Computed values

(NH₄)₂OsBr₆ (space group I4/mmm, #139)
functional: r2SCAN+rVV10
average volume per atom: 15.9 A^3/atom

Rb5SbS4Br2 (space group Amm2)
functional: r2SCAN+rVV10
average partial charge on rubidium by Bader partitioning: 0.83 e
average partial charge on antimony by Bader partitioning: 1.68 e
average partial charge on sulfur by Bader partitioning: -1.04 e
average partial charge on bromine by Bader partitioning: -0.84 e

BaAl2Si2 (space group P-3m1)
functional: r²SCAN
shortest Al–Si bond length: 2.55 Å
shortest Ba–Si bond length: 3.32 Å

Ti₂Mn₁₂P₇ (space group P6̄, #174)
functional: r²SCAN
B_0: 122 GPa

BaRh₂Si₉ (space group C2/c, #15)
functional: r²SCAN
hole effective mass along the b axis: 0.17 m_e
m_h at 17° to the (001) plane normal: 0.98 m_e
hole effective mass m_h* at 17° from [100]: 1.4 m_e

Y₂BiS (space group R3̄m, #166)
functional: r2SCAN+rVV10
reflectivity (450 nm): 39 %
reflectivity (550 nm): 32 %
reflectivity (633 nm): 31 %
reflectivity (650 nm): 31 %

Ba₂MgPtO₆ (space group Fm3̄m, #225)
functional: r²SCAN
reflectivity (450 nm): 8 %
reflectivity (550 nm): 7 %
reflectivity (633 nm): 16 %
reflectivity (650 nm): 21 %

CdBeBr₄ (space group P4̄2c, #112)
functional: r2SCAN+SOC
SOC-induced valence-band spin splitting: 0.00 meV
valence-band spin-splitting constant: 0.06 eV Å
energy separation of the spin-split conduction bands: 0.00 meV